| formula | symmetry | system | measured | functional | remark | result |
|---|---|---|---|---|---|---|
| trigonal BAlAsN | P3m1 | - | - | r²SCAN | - | mean electron mass 0.26 electron masses |
| monoclinic SnGe2Si3N8 | Pm | (010) plane strained biaxially by +1.2% | - | PET-MAD-S 1.6 (machine-learned potential) | - | energy relative to the unstrained cell 4.183 meV/atom; mean in-plane stress, positive in tension 4.680 GPa |
| LuSc2N3 | Immm | +2.4% uniaxial strain along [001] | - | MACE-MPA-0 (machine-learned potential) | - | volume 12.4 Å³ per atom |
| gupeiite (triiron silicide) | - | - | saturation moment per atom 1.15 μB (D0_3, polycrystal, 300 K, MPMS magnetometry) | r²SCAN | - | net moment 1.65 μB per atom |
| rhombohedral TiSiC2 | R3m | - | - | LDA | - | volume 11.4 Å³ per atom |
| HfNi4Sn | F-43m | +2% biaxial strain in the (001) plane | - | r²SCAN | - | density of states within about 0.2 eV of the Fermi level 0.855 states/eV per atom; energy relative to the unstrained cell 8.019 meV/atom; mean in-plane stress, positive in tension 4.757 GPa |
| rhombohedral TiMo | R-3m | - | - | GGA-PBEsol | - | energy of formation 0.17 eV per atom |
| gamma titanium aluminide | - | - | - | GGA-PBEsol | - | elastic Debye temperature 567.5 K |
| HfMoO5 | Pm | +1.5% biaxial strain in the (001) plane | - | GGA-PBE | - | volume 14.3 Å³ per atom |
| MgCdZnTe3 | P3m1 | - | - | GGA-PBEsol | doubtful | mean electronic relative permittivity 7.956; long-wavelength refractive index (mean over directions) 2.821 |
| trigonal HfCrN2 | P-3m1 | - | - | GGA-PBEsol | - | volume 10.3 Å³ per atom |
| cuprous chloride (CuCl) | - | free-standing 2D crystal | - | GGA-PBEsol | - | mean electron mass 0.51 electron masses |
| ThCr2Si2-type PrCo2Si2 | - | (001) plane strained biaxially by -1.6% | - | GGA-PBE | - | lattice constant a 3.886 Å; mean distance to the nearest neighbour 2.431 Å; shortest distance from Si to its first shell of neighbours 2.279 Å; longest distance from Si to its first shell of neighbours 2.279 Å |
| hexagonal NbCrGe | P-62m | +4.5% [0001] uniaxial strain | - | PET-MAD-S 1.6 (machine-learned potential) | - | volume 14.9 Å³ per atom |
| vacancy-ordered double perovskite caesium hexachloroplatinate | - | (001) plane strained biaxially by -1.5% | unstrained Cs2PtCl6 (Fm-3m): density 4.197 g/cm³ | GGA-PBEsol | - | density 4.297 g/cm³; mean distance to the nearest neighbour 2.597 Å; shortest distance from Cl to its first shell of neighbours 2.322 Å; longest distance from Cl to its first shell of neighbours 2.322 Å; strain normal to the (001) plane 1.251 % |
| monoclinic InGa3Al2N6 | Cm | (001) plane strained biaxially by +2% | - | GGA-PBE | - | energy relative to the unstrained cell 9.078 meV/atom; mean in-plane stress, positive in tension 5.913 GPa |
| monoclinic BAl3N4 | Cm | - | - | r²SCAN | - | mean electron mass 0.44 electron masses |
| monoclinic In2Ga3Al3N8 | Pm | +1.12% shear deformation between [001] and [010] | - | GGA-PBE | - | energy relative to the unstrained cell 0.356 meV/atom; shear stress 0.830 GPa |
| AuCrO2 | R-3m | on the lattice of AgCrO2 | - | GGA-PBE | - | mean distance to the nearest neighbour 2.036 Å; mean distance from the Au site to its 2 nearest neighbours 2.130 Å |
| monoclinic Na3F2Cl | C2/c | - | - | GGA-PBEsol | - | energy of formation -2.35 eV per atom |
| monoclinic Ti2InCN2 | Cm | +2% [100] uniaxial strain, lateral dimensions fixed | - | GGA-PBE | doubtful: the average over energy may be far from the value at the Fermi level itself, and can even change the other way | density of states within about 0.4 eV of the Fermi level 0.296 states/eV per atom |
| monoclinic MnZnPI | Cm | - | - | GGA-PBE | - | density of states within about 0.4 eV of the Fermi level 0.165 states/eV per atom; largest spin moment on one atom 3.901 μB |
| orthorhombic FeCo2Ni4Au | Pmm2 | (100) plane strained biaxially by -1% | - | GGA-PBE | - | net moment 1.05 μB per atom |
| tetragonal CLLC (Cs2LiLaCl6) | P4/mmm | (001) plane strained biaxially by -1% | - | GGA-PBE | - | energy relative to the unstrained cell 1.348 meV/atom; mean in-plane stress, positive in tension -0.379 GPa |